Computed values

| crystal | space group | system | method | result |
|---|---|---|---|---|
| As2S3Sc2SeTe2 | - | atomically thin sheet, in the unit cell of Sc2Sb2SeS3Te2 | GGA-PBEsol | nearest-neighbor distance averaged over all atoms 2.480 angstrom; vertical distance between the top and bottom atoms 6.508 angstrom |
| As2Ga3P | Imm2 | applied [010]–[100] shear of +3.38% | GGA-PBEsol | nearest-neighbor distance averaged over all atoms 2.388 angstrom; d_min(As–first shell) 2.439 angstrom; maximum distance from As to its first-shell neighbors 2.450 angstrom |
| GaIn2O6Sc | R3 | uniaxially strained by -2.4% along [11-20], zero transverse strain | DFT-LDA | nearest-neighbor distance averaged over all atoms 1.993 angstrom; d_min(In–first shell) 2.068 angstrom; maximum distance from In to its first-shell neighbors 2.255 angstrom |
| Ce2O2Sb | I4/mmm | in the unit cell of Ce2BiO2 | GGA-PBEsol | nearest-neighbor distance averaged over all atoms 2.547 angstrom; average nearest-neighbor distance at the 22-coordinate Sb site 3.741 angstrom |
| Ni3Co3Al2 | P-6m2 | on the lattice of Ir3Co3Al2 | GGA-PBEsol | nearest-neighbor distance averaged over all atoms 2.558 angstrom; average nearest-neighbor distance at the 12-coordinate Ni site 2.616 angstrom |
| ordered Sn0.25Ge0.75Br2 | P-6m2 | (0001) biaxial strain, ε_∥ = -4.5%, ε_⊥ = 0 | rev-vdW-DF2 | nearest-neighbor distance averaged over all atoms 2.861 angstrom; d_min(Sn–first shell) 2.966 angstrom; maximum distance from Sn to its first-shell neighbors 2.966 angstrom |
| Ca2GaPb | Amm2 | in the unit cell of Ca2GaSn | GGA-PBEsol | nearest-neighbor distance averaged over all atoms 2.981 angstrom; average nearest-neighbor distance at the 2-coordinate Pb site 2.800 angstrom |
| AlAsInP | Pmm2 | (001) biaxial strain, ε_∥ = +3%, ε_⊥ = 0 | GGA-PBE | nearest-neighbor distance averaged over all atoms 2.527 angstrom; d_min(As–first shell) 2.537 angstrom; maximum distance from As to its first-shell neighbors 2.678 angstrom |
| ordered Zn0.5Hg0.5Te | P3m1 | in the unit cell of CdHgTe2 | GGA-PBEsol | nearest-neighbor distance averaged over all atoms 2.770 angstrom; average nearest-neighbor distance at the 4-coordinate Zn site 2.766 angstrom |
| GeSSn4Te4 | R3m | (11-20) biaxial strain, ε_∥ = +3%, ε_⊥ = 0 | GGA-PBE | nearest-neighbor distance averaged over all atoms 2.983 angstrom; d_min(S–first shell) 2.825 angstrom; maximum distance from S to its first-shell neighbors 3.377 angstrom |
| MgZr2O5 | Cmcm | +1.5% biaxial strain in the (001) plane, other dimensions held | GGA-PBEsol | nearest-neighbor distance averaged over all atoms 2.044 angstrom; d_min(Mg–first shell) 2.032 angstrom; maximum distance from Mg to its first-shell neighbors 2.272 angstrom |
| MoN2Nb | P3m1 | applied [1-100]–[0001] shear of +0.75% | r²SCAN | nearest-neighbor distance averaged over all atoms 2.175 angstrom; d_min(Nb–first shell) 2.187 angstrom; maximum distance from Nb to its first-shell neighbors 2.283 angstrom |
| CoNbSi | P-62m | applied [0001]–[1-100] shear of +1.12% | r²SCAN | nearest-neighbor distance averaged over all atoms 2.430 angstrom; d_min(Si–first shell) 2.354 angstrom; maximum distance from Si to its first-shell neighbors 2.605 angstrom |
| CoRhAl2 | P4/mmm | on the lattice of CoNiAl2 | GGA-PBE | nearest-neighbor distance averaged over all atoms 2.473 angstrom; average nearest-neighbor distance at the 8-coordinate Rh site 2.541 angstrom |
| KLaO6Ti2 | P4/mmm | (001) biaxial strain, ε_∥ = -2.4%, ε_⊥ = 0 | GGA-PBE | nearest-neighbor distance averaged over all atoms 2.084 angstrom; d_min(La–first shell) 2.642 angstrom; maximum distance from La to its first-shell neighbors 2.715 angstrom |
| N4NbTi2V | Pmmm | (001) biaxial strain, ε_∥ = -3%, ε_⊥ = 0 | r²SCAN | nearest-neighbor distance averaged over all atoms 2.051 angstrom; d_min(N–first shell) 2.036 angstrom; maximum distance from N to its first-shell neighbors 2.154 angstrom |
| SeSnTe | P3m1 | in the unit cell of PtSeTe | rev-vdW-DF2 | nearest-neighbor distance averaged over all atoms 2.760 angstrom; average nearest-neighbor distance at the 6-coordinate Sn site 2.780 angstrom |
| TiSnSe4 | - | sheet | GGA-PBEsol | nearest-neighbor distance averaged over all atoms 2.583 angstrom; vertical distance between the top and bottom atoms 3.147 angstrom; a-axis lattice constant 3.579 angstrom; lattice parameter b 6.539 angstrom; average nearest-neighbor distance at the 6-coordinate Ti site 2.562 angstrom |
| Pd2Si4TiZr | Pm | applied [010]–[001] shear of +4.5% | GGA-PBEsol | nearest-neighbor distance averaged over all atoms 2.467 angstrom; d_min(Pd–first shell) 2.467 angstrom; maximum distance from Pd to its first-shell neighbors 2.832 angstrom |
| Co2Ni3Si10 | Immm | +2% biaxial strain in the (001) plane, other dimensions held | GGA-PBEsol | nearest-neighbor distance averaged over all atoms 2.312 angstrom; d_min(Ni–first shell) 2.325 angstrom; maximum distance from Ni to its first-shell neighbors 2.382 angstrom |
| GaInO4Zn | R3m | (0001) biaxial strain, ε_∥ = +1.6%, ε_⊥ = 0 | GGA-PBE | nearest-neighbor distance averaged over all atoms 2.028 angstrom; d_min(Zn–first shell) 2.019 angstrom; maximum distance from Zn to its first-shell neighbors 2.046 angstrom |
| ordered Ga0.5Al0.5P | P3m1 | uniaxially strained by +1% along [0001], zero transverse strain | r²SCAN | nearest-neighbor distance averaged over all atoms 2.370 angstrom; d_min(P–first shell) 2.368 angstrom; maximum distance from P to its first-shell neighbors 2.397 angstrom |
| GeSe | - | atomically thin sheet, biaxial strain ε_∥ = -2% | GGA-PBEsol | nearest-neighbor distance averaged over all atoms 2.508 angstrom; vertical distance between the top and bottom atoms 2.688 angstrom; d_min(Ge–first shell) 2.508 angstrom; maximum distance from Ge to its first-shell neighbors 2.660 angstrom |
| MoS4Ta | P-6m2 | (0001) biaxial strain, ε_∥ = +1%, ε_⊥ = 0 | PBE+D3(BJ) | nearest-neighbor distance averaged over all atoms 2.441 angstrom; d_min(Mo–first shell) 2.424 angstrom; maximum distance from Mo to its first-shell neighbors 2.424 angstrom |